{"compound": "TiAl2Si", "space_group": "#139", "method": "DFT (r2SCAN)", "rigidity modulus [GPa]": 93, "modulus of elasticity in tension [GPa]": 224}
{"compound": "Zr5Cu16Zn3", "space_group": "#215", "method": "DFT (r2SCAN)", "rigidity modulus [GPa]": 52, "modulus of elasticity in tension [GPa]": 139}
{"compound": "orthorhombic Ba2SiO4", "space_group": "Pnma", "method": "DFT (r2SCAN)", "rigidity modulus [GPa]": 38, "modulus of elasticity in tension [GPa]": 98}
{"compound": "CoTi2Se4", "space_group": "#12", "method": "DFT (r2SCAN)", "rigidity modulus [GPa]": 48, "modulus of elasticity in tension [GPa]": 117}
{"compound": "SrCu2O3", "space_group": "#65", "method": "r2SCAN+U", "rigidity modulus [GPa]": 52, "modulus of elasticity in tension [GPa]": 134}
{"compound": "ThCu2Zn3", "space_group": "#191", "method": "DFT (r2SCAN)", "rigidity modulus [GPa]": 57, "modulus of elasticity in tension [GPa]": 146}
{"compound": "zinc-blende LiF", "space_group": "F-43m", "method": "DFT (r2SCAN)", "rigidity modulus [GPa]": 22, "modulus of elasticity in tension [GPa]": 58, "observed": "LiF (Fm-3m): shear modulus 51.5 GPa (treated as isotropic solid); LiF (cubic, Fm-3m): Young's modulus 116 GPa (293 K, polycrystal average from single-crystal data)"}
{"compound": "Sb2AsSe", "space_group": "Cm", "method": "r2SCAN+D4", "rigidity modulus [GPa]": 14, "modulus of elasticity in tension [GPa]": 39}
{"compound": "HoScReOs3", "space_group": "#160", "method": "DFT (r2SCAN)", "rigidity modulus [GPa]": 48, "modulus of elasticity in tension [GPa]": 134}
{"compound": "Cu2BeSiTe4", "space_group": "#31", "method": "r2SCAN+rVV10", "rigidity modulus [GPa]": 32, "modulus of elasticity in tension [GPa]": 82}
{"compound": "TaPd10Cu4", "space_group": "C2/m", "method": "DFT (r2SCAN)", "rigidity modulus [GPa]": 56, "modulus of elasticity in tension [GPa]": 154}
{"compound": "SiTe2", "space_group": "I-42d", "method": "r2SCAN+rVV10", "rigidity modulus [GPa]": 12, "modulus of elasticity in tension [GPa]": 30}
{"compound": "Tc5FeRh2", "space_group": "Amm2", "method": "DFT (r2SCAN)", "rigidity modulus [GPa]": 148, "modulus of elasticity in tension [GPa]": 377}
{"compound": "AcRuSi", "space_group": "#129", "method": "DFT (r2SCAN)", "rigidity modulus [GPa]": 37, "modulus of elasticity in tension [GPa]": 89}
{"compound": "KLaF4", "space_group": "#62", "method": "DFT (r2SCAN)", "rigidity modulus [GPa]": 27, "modulus of elasticity in tension [GPa]": 70}
{"compound": "Ta2WSb", "space_group": "#129", "method": "DFT (r2SCAN)", "rigidity modulus [GPa]": 31, "modulus of elasticity in tension [GPa]": 82}